[HSE06 + SOC] Ba3Sr2CaTe6 (space group C2/m), free holes: Seebeck coefficient at 600 K (doping 1e+18 per cm³) = 556 μV/K, Seebeck coefficient at 600 K (doping 1e+19 per cm³) = 360 μV/K, Seebeck coefficient at 600 K (doping 1e+20 per cm³) = 177 μV/K, Seebeck coefficient at 600 K (doping 1e+21 per cm³) = 51 μV/K